formula & symmetry & method & n (r²SCAN) & r2SCAN birefringence \\
\hline
orthorhombic Dy$_2$TeS$_2$ & Immm, orthorhombic & r2SCAN, on the structure from HSE06, of the electrons alone, at long wavelengths & 2.484 & 0.323 \\
orthorhombic CuCdAlTe$_3$ & C222$_1$, orthorhombic & r2SCAN, on the structure from HSEsol, of the electrons alone, at long wavelengths & 2.861 & 0.009 \\
Cu$_{3}$TbTe$_{3}$ & R$\bar{3}$ & r2SCAN, on the structure from HSE06, of the electrons alone, at long wavelengths & 3.460 & 0.187 \\
Aurivillius-phase Sr$_2$Bi$_4$Ti$_5$O$_{18}$ & Aea2, orthorhombic & r2SCAN, on the structure from HSE06, of the electrons alone, at long wavelengths & 2.402 & 0.087 \\
monoclinic disodium hexatitanate & C2/m, monoclinic & r2SCAN, on the structure from r2SCANh, of the electrons alone, at long wavelengths & 2.184 & 0.258 \\
perrierite-type Sr$_4$Ti$_5$Si$_4$O$_{22}$ & C2/m, monoclinic & r2SCAN, on the structure from r2SCAN, of the electrons alone, at long wavelengths & 1.998 & 0.192 \\
orthorhombic BT2 & Pnma, orthorhombic & r2SCAN, on the structure from r2SCAN, of the electrons alone, at long wavelengths & 2.090 & 0.035 \\
hexagonal BaBe$_3$O$_4$ & P$\bar{6}$2c, hexagonal & r2SCAN, on the structure from HSE06, of the electrons alone, at long wavelengths & 1.785 & 0.022 \\
Ba3SiO5 & I4/mcm & r2SCAN, on the structure from r2SCAN0, of the electrons alone, at long wavelengths & 1.887 & 0.012 \\
tetragonal Ba$_3$TiO$_5$ & I4/mcm, tetragonal & r2SCAN, on the structure from r2SCAN0, of the electrons alone, at long wavelengths & 1.974 & 0.019 \\
orthorhombic SrCuScS$_3$ & Cmcm, orthorhombic & r2SCAN, on the structure from HSE06, of the electrons alone, at long wavelengths & 2.608 & 0.290 \\